{"compound": "HBr adsorbed on Ge(100)-(2×1), with one Cl on each dimer atom", "system": "coverage 0.78 per nm², intact", "method": "rev-vdW-DF2//r2SCAN+rVV10", "remark": "not checked against measurements", "adsorption energy (negative if bound) [eV]": -0.14}
{"compound": "hydroxylated (-111) surface of monoclinic HfO2 with 2.3 terminal and 2.3 bridging OH groups per nm²", "system": "surface Hf atom (bonded to 7 O; 1.8 Å below the adsorbate-free surface's top heavy atom) beside intact adsorbed Hf(OMe)4, surface coverage 0.76 nm⁻²", "method": "HSE06 ΔSCF on r2SCAN+rVV10 geometries", "remark": "its lab check passed, but had no case like this; its calibration, in a metal, may not carry over; a bond of the surface opens; less sure for a transition metal in a compound", "core-level Hf 4f7/2 binding energy (from the vacuum level of the adsorbate-free surface, calibrated to one measured line) [eV]": 21.34}
{"compound": "the gas-phase reaction Sb(iBu)3 → Sb(iBu)2 + iBu", "method": "PBE0-D3(BJ)", "Sb-C distance to the leaving ligand in the reactant [Å]": 2.180, "total Wiberg-Mayer bond order to the leaving ligand": 0.92, "relaxed force constant of the bond that breaks [N/m]": 190, "Bader charge on the leaving ligand in the reactant [e]": -0.34, "electronic dissociation energy to unrelaxed fragments [kJ/mol]": 279}
{"compound": "gas-phase dissociative ionization e⁻ + Ru(CO)3(CNMe) → Ru(CO)2(CNMe) + CO⁺ + 2 e⁻", "system": "CNMe: methyl isocyanide", "method": "r2SCAN-D4//ωB97X-D3(BJ)", "remark": "not checked against measurements", "thermochemical threshold energy at 0 K [eV]": 15.87}
{"compound": "O interstitial in 2:3:1 (In:Ga:Zn) amorphous In-Ga-Zn oxide", "system": "at a site where it rests at charge 0 as a peroxide ion, with O bonded to Ga at 2.11 Å, In at 2.20 Å, In at 2.54 Å, and O bonded to Ga at 2.16 Å, In at 2.17 Å, In at 2.48 Å", "method": "HSE06 (relaxed in HSE06)", "remark": "a learned potential made the glass; not checked against measurements, and a related check on crystals missed; the RPA puts such levels lower in energy; one site in one model; includes a lasting rearrangement of the glass", "transition level below conduction band (0/-2) [eV]": 1.27}
{"compound": "TiC", "space_group": "Fm-3m", "system": "Au on C's site, rich limits set by the pure elements or spontaneous vacancies, ignoring other compounds", "method": "r2SCAN meta-GGA", "remark": "not checked against measurements", "solution energy (Ti-rich, Au from bulk Au) [eV]": 4.04, "solution energy (C-rich, Au from bulk Au) [eV]": 4.84}
{"compound": "CH3I adspecies on the Si termination of TaSi2(10-12)", "method": "r2SCAN+rVV10//rev-vdW-DF2", "remark": "the same calculation in rev-vdW-DF2 missed its lab check on binding energies", "harmonic free energy of adsorption at 10 Pa (200 °C) [eV]": 0.48, "harmonic free energy of adsorption at 10 Pa (300 °C) [eV]": 0.71, "harmonic free energy of adsorption at 10 Pa (400 °C) [eV]": 0.92}
{"compound": "Cu on In's site near the interface of amorphous Al2O3 on bixbyite In2O3(001)", "system": "3.7 Å into the bixbyite In2O3 from interface 1", "method": "r2SCAN meta-GGA", "remark": "one site in one model; shallow levels aren't counted", "stable charge with the Fermi level at the VBM of bixbyite In2O3 [e]": 0.00, "stable charge with the Fermi level at the CBM of bixbyite In2O3 [e]": -1}